crystal  space group  functional  formation energy [eV/atom]
Ba$_{2}$PtP$_{3}$  P2$_{1}$/c, monoclinic  r2SCAN+rVV10  -1.14
CsCeCdSe$_{3}$  Cmcm, orthorhombic  r2SCAN+rVV10  -1.61
TiRh$_{2}$Al$_{3}$  P4/mmm, tetragonal  DFT-r2SCAN  -0.91
Ca$_{2}$U$_{2}$O$_{7}$  P-1, triclinic  r2SCAN+U  -3.56
TbOsGa$_{3}$  Pm-3m, cubic  DFT-r2SCAN  -0.55
Ca$_{3}$Pd$_{2}$As$_{3}$  Cmcm, orthorhombic  DFT-r2SCAN  -1.10
CaAu$_{7}$In$_{2}$Si$_{2}$  C2/m, monoclinic  DFT-r2SCAN  -0.24
RaCuAmS3  Cmcm  DFT-r2SCAN  -1.75
Ta4CoB  P4/mcc  DFT-r2SCAN  -0.34
Bi3Zn2Ta3O14  R-3m  DFT-r2SCAN  -2.22
SrLa$_{3}$In$_{2}$  Pmm2, orthorhombic  DFT-r2SCAN  -0.49
MgNiPtAl  F-43m, cubic  DFT-r2SCAN  -0.72
CsBaMnO4  Pnma  r2SCAN+U  -2.22
Fe$_{3}$Sn$_{4}$  C2/m, monoclinic  DFT-r2SCAN  0.12
Zr$_{5}$Au$_{3}$B  P6$_{3}$/mcm, hexagonal  DFT-r2SCAN  -0.62
Ca$_{6}$AsP$_{2}$N  P2$_{1}$/c, monoclinic  DFT-r2SCAN  -1.22
La2B5  C2/c  DFT-r2SCAN  -0.55
Pb2CrCl6  P21/c  r2SCAN+U+rVV10  -1.34
NiRhO$_{2}$  R-3m, rhombohedral  r2SCAN+U  -0.89
Mg$_{3}$Pd$_{4}$Si  I4/mmm, tetragonal  DFT-r2SCAN  -0.68
BiCdO3  R3  DFT-r2SCAN  -1.15
Sr$_{6}$RhAu$_{2}$N  P2$_{1}$/c, monoclinic  DFT-r2SCAN  -0.52
RbMnNpBr$_{6}$  P-31c, trigonal  r2SCAN+U+rVV10  -1.69
Co$_{3}$IrAl$_{4}$  P4/mmm, tetragonal  DFT-r2SCAN  -0.66
Lu$_{5}$Pd$_{2}$Sb  I4/mcm, tetragonal  DFT-r2SCAN  -0.81
Ca$_{8}$IrGa$_{2}$  C2/m, monoclinic  DFT-r2SCAN  -0.31
Rb$_{2}$KIrH$_{6}$  Fm-3m, cubic  DFT-r2SCAN  -0.46
Ba$_{2}$HfS$_{4}$  P2$_{1}$/m, monoclinic  r2SCAN+rVV10  -2.16
La4Fe  Fdd2  DFT-r2SCAN  0.15
CrSnSe$_{2}$  R-3m, rhombohedral  DFT-r2SCAN  -0.55
Hf$_{4}$Rh$_{7}$Si$_{6}$  Im-3m, cubic  DFT-r2SCAN  -1.05
Zr$_{4}$CoGa  P4/mcc, tetragonal  DFT-r2SCAN  -0.32